Simulation summary

When the (001) Pd2Ta5 surface (I4/mmm, #139) is calculated with DFT-r2SCAN (remark: on (001), next to Pd), the dissociative adsorption barrier of gas-phase CH4 (r2SCAN) is 1.304 eV and the energy of the CH4 dissociation transition state with the r2SCAN functional is 1.30 eV.
When an interstitial helium atom (He_{i}) in orthorhombic perovskite RuCaO3 is calculated with DFT-r2SCAN, the change in total magnetization of the cell upon insertion of one He atom is 0.00 μB.
We ran DFT-r2SCAN on perovskite RhLaO3 and found that its elongation of the crystal's equilibrium form is 1.01, its equilibrium crystal shape (ECS) flatness is 1.017, its Wulff-shape surface energy Σγ_hkl A_hkl/ΣA_hkl is 1.54 J m-2 and its formation energy of a 5 nm nanoparticle is -2.235 eV/atom.
When CoCrP (Pnma, #62) is calculated with DFT-r2SCAN, the calculated density is 6.84 g/cc, the ΔE vs. competing phases is -125 meV atom⁻¹, the cohesion energy is 4.42 eV/atom and the total density of states (TDOS) at EF is 0.49 per eV per atom.
When Rh2In3 (P-3m1) is calculated with DFT-r2SCAN, the net magnetization is 0.00 μB/atom.
When In7Cs2Sb (P4mm, #99) is calculated with r2SCAN+rVV10, the calculated density is 6.12 g/cc, the ΔE vs. competing phases is 13 meV atom⁻¹, the cohesion energy is 2.57 eV/atom and the total density of states (TDOS) at EF is 0.27 per eV per atom.
When Ga2SrS4 (Fddd, #70) is calculated with DFT-r2SCAN, the atomic volume is 23.7 Å^3/atom.
We ran DFT-r2SCAN on the (12-32) Al3ZnZr2 surface (R-3m, #166) and found that its γ_surf is 1.95 J m-2.
When interstitial N in HfNbCu (P4/nmm) is calculated with DFT-r2SCAN, the binding energy (BE) of one additional N atom is 2.80 eV, the partial atomic volume of a single added N atom is 7.8 Å^3 and the change in total magnetization of the cell upon insertion of one N atom is 0.00 μB.
We ran DFT-r2SCAN on ZnScGaO4 (P21/m) and found that its hole self-trapping energy is 0.387 eV and its self-trapped hole (STH) level above Ev is 1.11 eV.
When the (11-20) surface of V2Cu3Sb4 (P63/mmc) is calculated with DFT-r2SCAN, the γ_surf is 0.84 J m-2.
When Ti3AsN (Cmcm) is calculated with DFT-PBEsol, the atomic volume is 12.9 Å^3/atom.
We ran r2SCAN+rVV10 on monoclinic MoGd2O6 and found that its E_form is -3.20 eV/atom.
We ran DFT-HSE06 on Ga2O3 (Pbcn, #60) and found that its E_form is -1.87 eV/atom. When Ga2O3 (C2/m) is measured, the formation enthalpy is -1080 kJ/mol (298 K).
We ran r2SCAN+rVV10 on Rb2PrCl5 (Pnma) (remark: 4f moments left out) and found that its net magnetization is 0.00 μB/atom.
When InPr8Cs24Sb15O48 (P3m1, #156) is calculated with DFT-r2SCAN, the atomic volume is 23.5 Å^3/atom.
When LaBa4O5 (I4, #79) is calculated with DFT-r2SCAN, the net magnetization is 0.00 μB/atom.
When Au2SiTeS2 (Fmmm, #69) is calculated with r2SCAN+rVV10, the atomic volume is 31.2 Å^3/atom.
When the (221) Zn5Mn3 surface (Cmmm, #65) is calculated with DFT-r2SCAN (remark: on the first side of (221), next to Mn), the r2SCAN E_act for H2O_ads dissociation is 0.88 eV, the dissociative adsorption barrier of gas-phase H2O (r2SCAN) is 0.42 eV, the r2SCAN dissociative adsorption energy of H2O (adjacent fragments) is -1.36 eV and the energy of the H2O dissociation transition state with the r2SCAN functional is 0.419 eV.
We ran the study of a defect (r2SCAN+rVV10, against HSE06's band edges) on an interstitial nickel atom (Ni_{i}) in HgAg2GeTe3S (Cm, #8) and found that its defect formation energy (DFE) with EF at the center of the band gap, under defect-favoring growth conditions is 1.63 eV and its interstitial E_f at EF = Eg/2 (elemental chemical potential) is 0.98 eV.
We ran DFT-r2SCAN on the (221) CuBaO2 surface (Cmcm, #63) and found that its γ_surf is 0.81 J m-2.
We ran r2SCAN+rVV10 on AlZnAsS (Pmn21, #31) and found that its atomic volume is 21.0 Å^3/atom.
When AuLa2Sb4 (P-4m2, #115) is calculated with r2SCAN+rVV10, the minimum anti-site pair energy is 1.40 eV.
We ran DFT-r2SCAN on the (103) Ti2Ge surface (Pnma, #62) and found that its γ_surf is 1.96 J m-2.